At the r2SCAN+rVV10 level, MoF6 on amorphous SiO2 with 2.1 trimethylsiloxy (OSiMe3) and 2.1 OH groups per nm² (molecularly adsorbed at 0.69 per nm²) (remark: not checked against measurements; distant slab atoms move, so it may depend on the cell's size; one small patch, and a learned potential made the glass; the surface is metastable, as it has a lower form; at best metastable, as a reacted form is lower in r2SCAN+rVV10) shows a binding energy to the surface (negative if bound) of -0.65 eV. According to BEEF-vdW on rev-vdW-DF2 geometries, an ordered monolayer of the carboxylic acid C12H24O2 (R-COOH → RCOO* + ½ H2, R = undecyl) on bare Co(0001) surface (3.81 molecules/nm², 1 per cell) (remark: not checked against measurements) has an energy of reaction per attached molecule starting from the unfunctionalised substrate and the gas (negative if downhill) of -1.43 eV and a work function of the surface without the monolayer of 5.14 eV. According to ωB97M-V//ωB97X-D3(BJ), the product complex of the gas-phase abstraction Co(tmeda)Cl2 + SiH3 → Co(tmeda)Cl + SiH3Cl (triplet; tmeda: tetramethylethylenediamine) (remark: not checked against measurements; spin-contaminated) has a H(298 K) − ΣH(free reactants, 298 K) of -121.7 kJ mol⁻¹. At the r2SCAN level, interstitial N in monoclinic HfO2 (P21/c) (net spin 0 μB at charge +1 and 1 μB at charge 0, in a metastable form at charge +1) (remark: a lower electronic state was found; such values missed their lab check) shows a reorganisation energy λ for q = +1, starting at the q = 0 equilibrium geometry of 1.68 eV. At the transition-state theory on r2SCAN+rVV10 level, the reaction HfCl4 → HfCl4* (between the inhibitors) at a full inhibitor layer of ethanol (bound by EtOH → C2H5O* + ½ H2; 6.7 per nm²), less one molecule per cell, on TiN(100) (clean surface) (A = 1.78 nm², P = 10 Pa) (remark: not checked against measurements; from a constrained structure, not a true saddle; the top may be a constrained point on the way into the layer; with estimated vibrations) shows a base-10 logarithm of the Arrhenius A factor for reaction from the adsorbed precursor state in s⁻¹ at 250 °C of 12.1 and a log k (base 10, k in s⁻¹) for the surface reaction from the adsorbed state at 250 °C of 10.2. According to r2SCAN + SOC, aluminium (Al) (remark: not checked against measurements) has a resistivity–mean free path product, constant-λ approximation of 5.32 ×10⁻¹⁶ Ω m². At the PBEsol level, scandium rhodium silicide (ScRhSi) (#62) (relaxed using the r2SCAN functional, b the shortest axis and c the longest) shows a ρ₀λ product along a (constant mean free path approximation) of 32.7 ×10⁻¹⁶ Ω m², a ρ₀λ product along b (constant mean free path approximation) of 18.0 ×10⁻¹⁶ Ω m², a ρ₀λ product along c (constant mean free path approximation) of 27.2 ×10⁻¹⁶ Ω m² and a ρλ product (constant mean free path, from the direction-averaged conductivity) of 24.4 ×10⁻¹⁶ Ω m². According to HSE06, IrIn3 intermetallic (#136) (after r2SCAN structural relaxation) has a Sharvin conductance per unit area through the (001) plane of 0.164 ×10¹⁵ S/m², a Sharvin conductance per unit area through the (100) plane of 0.146 ×10¹⁵ S/m², a Sharvin conductance per unit area through the (110) plane of 0.140 ×10¹⁵ S/m², a Sharvin conductance per unit area through the (101) plane of 0.149 ×10¹⁵ S/m² and a Sharvin conductance per unit area through the (111) plane of 0.149 ×10¹⁵ S/m². According to HISS, the V_Si-O_C associate in 4H-carborundum (at the h site of C and the k site of Si, spin moment 2 μB in charge state 0 and 1 μB in charge state -1) (remark: such values missed their lab check) has a vertical emission energy for radiative capture of an electron by the defect in charge state 0 of 0.97 eV, a vertical photoionization energy for electron emission from charge state -1 of 1.78 eV, a vertical transition energy for radiative hole capture, initial charge state -1 of 1.90 eV and a vertical optical ionization energy, hole to the valence band, initial charge state 0 of 2.72 eV. According to RPBE//r2SCAN+rVV10, the reaction SiH2CH3* → SiH2* + CH3* (decomposition of an adsorbed fragment; the group's CH3 moves to a surface Si atom that is three or more bonds from its site, and its Si atom bonds to a surface Ge atom that is two bonds from its site) at the two atoms of one dimer (Si-SiH2CH3 and Si-H) on otherwise clean 2×1 surface of fully strained Si0.5Ge0.5(001) on Si, in-plane strain −2.0% (in-plane supercell area 2.36 nm²) (remark: not checked against measurements; one random arrangement of the alloy) has a reaction energy to the product, at the best site found of -0.24 eV. According to RPBE + transition-state theory with r2SCAN vibrations, the Al adatom on Al-terminated D513 Cu2Al3(0001) (bulk-truncated surface) (remark: the same calculation in r2SCAN missed its lab check on pure metals' adatoms; another, rearranged cut of this plane is lower; this ideal face wouldn't be stable in equilibrium) has a log10 of the defect diffusion coefficient in cm²/s at 300 °C of -7.7. According to r2SCAN, oxygen vacancy containing a single hydrogen atom, amorphous InGaZnO4, 3 K/ps cooling (H attached to Ga (1.68 Å) and a second Ga (1.93 Å), 2.58 Å from the closest O, charge state q = 0) (remark: a learned potential made the glass) has a H Bader charge of -0.42 e. At the ωB97X-D3(BJ) level, the transition state of the gas-phase ligand exchange Ru(Me-amd)2(CO)2 + Si2H6 → RuH(Me-amd)(CO)2 + CH3NC(CH3)N(CH3)SiH2SiH3 (singlet path, step 1 of 2; Me-amd: N,N'-dimethylacetamidinate) shows a r(Ru–N) of the scissile bond of 2.07 Å, a MBO of the Ru–N bond that breaks in the reaction of 0.67, a r(Si–H) of the scissile bond of 1.49 Å, a MBO of the Si–H bond that breaks in the reaction of 0.81, a Ru–H separation for the bond created by the reaction of 2.20 Å and a Mayer bond order of the Ru–H bond formed in the reaction of 0.10. At the CCSD(T)//ωB97X-D3(BJ) level, the gas-phase reaction e + SOI2 → SOI + I⁺ + 2e (remark: not checked against measurements) shows a thermochemical threshold at 0 K of 11.26 eV. According to harmonic transition-state theory on rev-vdW-DF2, Mo(NH3)F6_ads → MoF6_ads + NH3_ads on Mo2N(001) (β phase, Mo/N surface termination) (remark: this method missed its lab check on barriers; the program warned about an electronic state; a lower minimum than the products' lies just after the saddle) has a log10 of the backward rate constant in site⁻¹ s⁻¹ at 300 °C and unit coverages of 5.0. According to HSE06, a Si vacancy near the interface of SiO2 on Si(001) under 1.5% biaxial tension (Δz = 2.1 Å into Si from interface 1, site with coordination 4 (all Si)) (remark: one site in one model; the defect moves or rebonds away from this site) has a total spin magnetization in charge state -2 of 0.00 μB and a shortest distance between Si atoms on opposite sides of the vacancy, charge state -2 of 2.43 Å. According to LAK on r2SCAN geometries, a Zn atom (bonded to 4 O; 2.96 Å from the defect) at an O vacancy holding one H (charge +1; as H on metal; the missing O was bonded to 2 Ga and 2 Zn; nearest metals Zn at 1.8 Å, Zn at 2.0 Å, Ga at 2.5 Å, Zn at 3.0 Å and Ga at 3.0 Å) in amorphous gallium zinc oxide with an atomic Ga:Zn ratio of 1:1 (remark: such values missed their lab check; a learned potential made the glass) has a ⁶⁷Zn quadrupole coupling C_Q (eQV_zz/h) of -22.7 MHz. According to PBEsol on r2SCAN geometries, the recoil ejection of SiH3 from the surface of initially bare Si(100), with buckled dimers (p(2×2)), then modified (added H: 13.5 per nm²) (kick along the outward normal to the group SiH3 as a whole, which has 1 Si-Si bond to the surface and whose Si lies 0.90 Å below the highest atom, 1.18 nm² cell at 0 K) (remark: the same calculation in r2SCAN missed its lab check on differences between elements' cohesive energies) has a rigid separation energy of neutral SiH3 from the surface (no atoms relaxed) of 3.12 eV. At the rev-vdW-DF2//r2SCAN+rVV10 level, EtSH adsorbed on bare monoclinic ZrO2(-111) (molecularly adsorbed at 0.75 per nm²) (remark: not checked against measurements) shows a binding energy to the surface (negative if bound) of -0.98 eV. At the harmonic transition-state theory on RPBE//rev-vdW-DF2 level, the decomposition of surface-bound SiBr2N(CH3)2 to surface-bound N(CH3)2 and SiBr2 on silicon-terminated Mo3Si(110) shows a log10 of the forward rate coefficient in s⁻¹ at 200 °C of 8.0, a log10 of the forward rate coefficient in s⁻¹ at 300 °C of 8.9, a log10 of the forward rate coefficient in s⁻¹ at 400 °C of 9.6 and a log10 of the backward rate constant in site⁻¹ s⁻¹ at 300 °C and unit coverages of 9.9. According to transition-state theory on r2SCAN+rVV10, the reaction N-H* + HfCl4 → N-HfCl3* + HCl at a full inhibitor layer of acetylacetone (enol) (bound by Hacac + NH2* → C5H7O2* + NH3; 3.4 per nm²), less one molecule per cell, on amorphous Si3N4 with 4.3 NH2 and 4.3 NH per nm² (1.16 nm² cell, gas at 10 Pa) (remark: not checked against measurements; from a constrained structure, not a true saddle; its edge-sharing tetrahedra may be unusually reactive; one patch of a glass that a learned potential made; the slab has a lower form; with estimated vibrations) has an Arrhenius activation energy of the surface reaction starting from the adsorbed state at 250 °C of 1.28 eV, a base-10 logarithm of the Arrhenius A factor for reaction from the adsorbed precursor state in s⁻¹ at 250 °C of 13.1, a log k (base 10, k in s⁻¹) for the surface reaction from the adsorbed state at 250 °C of 0.8 and a log10 of the reaction probability per impingement at T = 250 °C of -7.1. According to r2SCAN + Landauer transport, the fcc Ir(111)/hcp Ti(0001) (2 atomic layers)/fcc Ir(111) stack (films in order from the bottom, supercell of 16/13/16 surface cells, strained ≤ 1.8% to match, close-packed rows of each film at 14° then 14° to those of the film below, no misorientation between the two leads) (remark: this method missed its lab check on sharp joins of pure metals; an idealized interface; a layer is distorted or partly rebuilt; a lower structure may exist) has a specific resistance for spin-up electrons of 3.77 fΩ m² and a spin-down channel area-specific resistance of 3.71 fΩ m². According to rev-vdW-DF2 on r2SCAN+rVV10 geometries, one H2 molecule in non-crystalline TiO2 (remark: not checked against measurements; a learned potential made the glass) has a median lowest-site insertion energy E_ins (5 cells, free-gas reference, negative = bound) of 0.18 eV. According to B2GP-PLYP-D3(BJ)//ωB97X-D3(BJ), the gas-phase dissociative ionization e⁻ + GeMe(OH)2 → Ge(OH)2⁺ + CH3 + 2 e⁻ (remark: not checked against measurements) has a thermochemical threshold at 0 K of 10.64 eV. At the r2SCAN+rVV10 level, monoclinic (P21/c) Hf0.5Zr0.5O2 with Ti on 6.25% of the cation sites (clamped to the polar phase's (111) plane at -2% biaxial strain, in its own lowest orientation, one quasi-random Hf15Zr15Ti2O64 cell) (remark: not checked against measurements; the monoclinic phase is strongly distorted) shows a smallest of the three pseudocubic lattice parameters of 5.027 Å, an intermediate pseudocubic lattice parameter of 5.139 Å and a longest cell edge in the pseudocubic setting of 5.343 Å. At the ωB97M-V//ωB97X-D3(BJ) level, gaseous Ru(acac)2(CO)2⁻ (anion of: bis(acetylacetonato)dicarbonylruthenium) shows a spin multiplicity of the lowest electronic state of 2. According to HSE06 on r2SCAN geometries, an O atom (bonded to 2 Ga and 1 Zn at 1.77 to 1.88 Å) in amorphous gallium zinc oxide with an atomic Ga:Zn ratio of 5:1 (pristine, quenched model 2) (remark: such values missed their lab check; a learned potential made the glass) has a C_Q(¹⁷O) of 5.33 MHz. At the PBE0-D3(BJ) on r2SCAN+rVV10 geometries level, the reaction Si-O + NH3 → Si-NH2 + H-O of one molecule with one Si-O bond in non-crystalline Si2N2O (search over bonds of this kind, lowest result) (remark: the same calculation in r2SCAN+rVV10 missed its lab check on reaction energies; a learned potential made the glass; the attacked bond doesn't fully break) shows a reaction energy relative to the gas-phase molecule and the pristine glass (negative = exothermic) of -0.40 eV. According to PBEsol, wurtzite-structure ZnO with 50% of its cation sites occupied by Mg ((0001) epitaxial film, +1% biaxial strain, alloy modeled by one Zn24Mg24O48 SQS) (remark: the same calculation in HSE06 missed its lab check) has a computed E_g (counting any defect levels) of 1.84 eV. According to PBE0-D3(BJ)/SMD//B3LYP-D4, the aqueous cleavage of the Si-O bond of Si(OSiH3)2F-OSiH3 (a cluster model of SiO2) by water (3 further explicit waters, in pure water, associative path) (remark: this method missed its lab check; the change with temperature is unreliable) has a log10 of the pseudo-first-order Eyring rate constant per bond in s⁻¹ at 80 °C in pure water of 2.0 and a log10 of the pseudo-first-order Eyring rate constant per bond in s⁻¹ at 160 °C in pure water of 2.2. At the PBEsol level, wurtzite-structure Ga0.75Sc0.25N with 8.33% of its cation sites occupied by Y (stress-free, single Ga32Sc12Y4N48 special quasirandom structure, collective polarization reversal through the hexagonal-BN-like intermediate) (remark: not checked against measurements) shows a ferroelectric switching barrier of 198.4 meV per formula unit and a ΔE(reversed − initial), same dopant site occupancy of 7.8 meV per formula unit. According to r2SCAN, an O atom (bonded to 4 Zn; to 1 In and 3 Zn without the defect; 3.54 Å from the defect) at an O vacancy (charge 0; the missing O was bonded to 4 Zn; nearest metals Zn at 1.5 Å, Zn at 1.8 Å, Zn at 1.9 Å, Zn at 3.2 Å and Zn at 3.3 Å) in In-Ga-Zn oxide (amorphous, 1:1:4 metal atomic ratio) (remark: not checked against measurements; a learned potential made the glass; with the core hole its sign may differ) has an initial-state ΔBE(O 1s) vs. the O mean in the defect-free film of -0.28 eV and an O 1s binding energy shift without final-state effects, relative to the same atom in the absence of the defect of -0.24 eV.